Simulation summary

1. m-HfO2(-111) (clean), reaction ZrCp(NMe2)3 → Zr(C5H5)(NMe2)2* + NMe2* (dissociative adsorption), surface cell area 1.31 nm²: r2SCAN+rVV10 TS distance between the Zr and O atoms that become bonded 2.01 Å, TS distance between the N and Hf atoms that become bonded 2.27 Å, TS bond length of the Zr–N bond that is cleaved 3.31 Å, lower bound on ν‡ (imaginary mode, absolute value) 27 cm⁻¹